DFT results

Within MACE-MPA-0 (machine-learned potential), Ge1 Mo2 O8 Sn1 (Imm2) (remark: not the ground state) is found to have a transverse speed of sound in a polycrystal of 3.676 km/s and an elastic Debye temperature of 539.1 K.

Within MACE-MPA-0 (machine-learned potential), Cd3 O8 Zn1 (R-3) is found to have a transverse speed of sound in a polycrystal of 2.464 km/s and an elastic Debye temperature of 358.6 K.

Within PET-OMAD-S (machine-learned potential), Hf3 S8 Sn1 (P2) is found to have a transverse speed of sound in a polycrystal of 2.547 km/s and an elastic Debye temperature of 304.5 K.

Ag2 Hg1 Se3 Si1 Te1 (Pmn21) was studied in MACE-MPA-0 (machine-learned potential), where its transverse speed of sound in a polycrystal equals 1.405 km/s and its elastic Debye temperature equals 154.5 K.